Calculated properties

When a silicon vacancy with 4 added hydrogen atoms near the interface of Si3N4 on silicon(001) (1.2 Å from interface 1 on the Si side) is calculated with HSE06 (remark: one site in one model; includes a wider rearrangement of the stack; the carrier is trapped on other atoms nearby; not checked against measurements), the binding energy relative to 4 atomic H (positive if bound), Fermi level at the center of the Si bandgap is 11.31 eV and the binding energy vs. 4 free H atoms (bound if > 0), Fermi energy at the conduction-band minimum of Si is 10.64 eV.